1. Ta6Zn7 (No. 166), (20-25)-oriented surface: r2SCAN work function 4.26 eV
2. Mo3NV (No. 129), (001)-oriented surface: r2SCAN work function 3.73 eV
3. N6Si2Ta3 (No. 166), (0001)-oriented surface: r2SCAN+D4 work function 5.21 eV
4. orthorhombic vanadium hemicarbide, (111)-oriented surface: r2SCAN work function 3.58 eV
5. K4AuO (Cmcm), (010) surface: r2SCAN+rVV10 work function 2.57 eV
6. niobium(IV) oxide (NbO2) (No. 141), (103)-oriented surface: r2SCAN work function 2.79 eV
7. Ca3Ga3Ni2 (No. 63), (010)-oriented surface, no spin: r2SCAN work function 2.38 eV
8. AuCu3-type Sn3Yb, (110)-oriented surface: r2SCAN work function 3.61 eV
9. ScPtCd (Cmcm), (021) surface: r2SCAN work function 3.47 eV
10. Mo2N (I41/amd), (105) surface: r2SCAN work function 3.83 eV; vs experiment: Mo2N (phase not stated): work function 5.33 eV
11. Al2CoHf (No. 63), (170)-oriented surface, no spin: r2SCAN work function 3.79 eV
12. NaCl-type vanadium monohydride, (100)-oriented surface: r2SCAN work function 4.29 eV